Calculations on bis(dimethylamino)dimethylsilane adsorbed on a-TiO2 with an OH site density of 4.1 sites/nm² (1.46 nm² cell) with ωB97M-V//r2SCAN+rVV10 (remark: not checked against measurements; one patch of a glass that a learned potential made) yield an E_ads of the molecule (negative = bound) of -1.38 eV.
Calculations on a nickel-for-hafnium substitution (Ni_Hf) in monoclinic HfO2 (space group #14) (net spin 2 μB at charge +2 and 1 μB at charge +1) with r²SCAN (remark: the same atoms are lower as another defect; one charge would lose its carrier to a band; such energies were too low in their lab check) yield a vertical PL energy, conduction band electron captured by the defect at q = +2 of 4.20 eV.
Calculations on silicon on the titanium site (Si_Ti) in TiSi2 (space group #63) with r²SCAN yield a defect relaxation volume (108-site supercell) of 5.6 Å³ and a Bader charge of the Si antisite atom of 0.05 e.
Calculations on pyridine adsorbed on amorphous SiO2 with 4.1 OH per nm² (coverage 0.69 per nm², intact) with r2SCAN+rVV10 (remark: one small patch, and a learned potential made the glass; the surface is metastable, as it has a lower form) yield a d_min(H···N) for O-H···N hydrogen bonds donated by the surface of 1.54 Å.
Calculations on the reaction Hf* + 4 F* + 3 SiI4(g) → Hf vacancy + HfFI3(g) + 3 SiFI3(g) at a top Hf atom (originally bonded to 6 F) on (100) surface of HfF4 (1.52 nm² cell) with HSE06-D3(BJ)//r2SCAN+rVV10 (remark: r2SCAN+rVV10 missed its lab check on which materials etch) yield a total reaction energy per atom removed of 2.76 eV.
With ωB97M-V//r2SCAN+rVV10, we obtain for tetraisopropoxohafnium adsorbed on a full inhibitor layer of acetylacetone (enol) (bound by Hacac + NH2* → C5H7O2* + NH3; 3.4 per nm²), less one molecule per cell, on a-Si3N4 with 4.3 NH2/nm² and 4.3 NH/nm² (1.16 nm² cell) (remark: not checked against measurements; crowded by its periodic images; one patch of a glass that a learned potential made; the slab has a lower form) an E_ads of the molecule (negative = bound) of -1.40 eV.
Calculations on one Ag atom on free-standing monolayer 1H-MoS2 with three empty S columns about one ring with RPBE on r2SCAN+rVV10 geometries (remark: the same calculation in r2SCAN+rVV10 missed its lab check) yield an E_b at the lowest-energy site, relative to the free atom (positive = bound) of 2.41 eV, an energy of the transition state for crossing the sheet, with the free atom as zero of 0.58 eV, a most favorable site energy, adatom on the perfect sheet as reference of -2.25 eV and a transition-state energy of through-layer migration, adatom on the pristine layer as reference of 0.74 eV.
Calculations on the gas-phase dissociative electron attachment e⁻ + nPrOH → CH3CH2CH2O⁻ + H (parent molecule: 1-propanol) with PBE0-D3(BJ)//ωB97X-D3(BJ) (remark: not checked against measurements) yield a thermodynamic energy threshold E_thr at 0 K of 2.64 eV.